Mg2Ir2Ge (C2/c) by r2SCAN -> permittivity at 633 nm (ε1) 4.5, permittivity at 633 nm (ε2) 16
CaZn2Sn2 (P4/nmm) by r2SCAN -> permittivity at 633 nm (ε1) 11, permittivity at 633 nm (ε2) 27
Ba3ZnIn2 (Cmmm) by r2SCAN -> permittivity at 633 nm (ε1) -8.5, permittivity at 633 nm (ε2) 16
B2 YAg by r2SCAN -> permittivity at 633 nm (ε1) -3.6, permittivity at 633 nm (ε2) 6.2